First-principles data

optB86b-vdW on r²SCAN geometries predicts that interstitial titanium diffusion in V$_2$N [P$\bar{3}$1m] (remark: not checked against measurements) has a relative energy of the true interstitial configuration, referenced to the most stable configuration with the atom on a host site of 0.74 eV.
r2SCAN meta-GGA gives interstitial tungsten diffusion in HfB$_2$ [P6/mmm] (remark: not checked against measurements) a relative energy of the true interstitial configuration, referenced to the most stable configuration with the atom on a host site of 0.71 eV.